compound & system & theory & remark & result \\
\hline
a Si dangling bond (backed by two C and one O) near the interface of SiO2 on 3C-SiC(001) & 0.8 Å into the 3C-SiC from interface 2, total charge 0, reaction: Si• + H2 → Si-H + H & LC-ωPBE + transition-state theory with a kT/h prefactor & one path at one site in one model; the same calculation in HSE06 missed its lab check & log10 of the ZPE-corrected forward rate constant in s⁻¹ at 125 °C -2.1; log10 of the ZPE-corrected forward rate constant in s⁻¹ at 400 °C 4.3; log10 of the backward rate constant in s⁻¹, including ZPE correction, at 125 °C 10.5; log10 of the backward rate constant in s⁻¹, including ZPE correction, at 400 °C 11.7 \\
threefold-coordinated Si atom bonded to two O and one Si near the interface of SiO$_2$ on Si$_{0.75}$Ge$_{0.25}$(110) strained to the in-plane lattice constant of Si & 1.4 Å into the amorphous SiO2 from interface 1, total charge -1, reaction: Si-H → H in one of that atom's back bonds & r2SCAN + transition-state theory with a kT/h prefactor & one path at one site in one model; the bonds that change differ from those named; an end point may not be fully relaxed; the reactants have a lower arrangement; the same calculation in HSE06 missed its lab check & log10 of the ZPE-corrected forward rate constant in s⁻¹ at 125 °C 10.8; log10 of the ZPE-corrected forward rate constant in s⁻¹ at 400 °C 11.9 \\
regular Si-O bond near the interface of crystalline monoclinic HfO$_2$(001) on amorphous SiO$_2$ & 0.6 Å into the amorphous SiO2 from interface 1, total charge 0, reaction: Si-O + HCl → Si-Cl + H-O & HISS + transition-state theory with a kT/h prefactor & one path at one site in one model; the bonds that change differ from those named; an end point may not be fully relaxed; not checked against measurements & log10 of the ZPE-corrected forward rate constant in s⁻¹ at 125 °C -15.2; log10 of the ZPE-corrected forward rate constant in s⁻¹ at 400 °C -3.5; log10 of the backward rate constant in s⁻¹, including ZPE correction, at 125 °C 4.2; log10 of the backward rate constant in s⁻¹, including ZPE correction, at 400 °C 8.0 \\
oxygen vacancy close to the Si(001)–SiO$_2$ interface in structural model 2 & 1.4 Å into the Si from interface 1, total charge 0, reaction: Si-Si + H2S → Si-SH + H-Si & r2SCAN+rVV10 + transition-state theory with a kT/h prefactor & one path at one site in one model; may include a change elsewhere in the stack; not checked against measurements & log10 of the ZPE-corrected forward rate constant in s⁻¹ at 125 °C 0.4; log10 of the ZPE-corrected forward rate constant in s⁻¹ at 400 °C 5.8; log10 of the backward rate constant in s⁻¹, including ZPE correction, at 125 °C -6.5; log10 of the backward rate constant in s⁻¹, including ZPE correction, at 400 °C 1.6 \\
Ge3≡Ge• dangling bond near the GeO$_2$/Ge(001) interface & 0.9 Å into the Ge from interface 1, total charge 0, reaction: Ge-H + NH3 → Ge-NH2 + H2 & HSE06 + transition-state theory with a kT/h prefactor & one path at one site in one model; a route with other bond changes is lower; an end point may not be fully relaxed; not checked against measurements & log10 of the ZPE-corrected forward rate constant in s⁻¹ at 125 °C -8.3; log10 of the ZPE-corrected forward rate constant in s⁻¹ at 400 °C 0.6; log10 of the backward rate constant in s⁻¹, including ZPE correction, at 125 °C -7.8; log10 of the backward rate constant in s⁻¹, including ZPE correction, at 400 °C 0.9 \\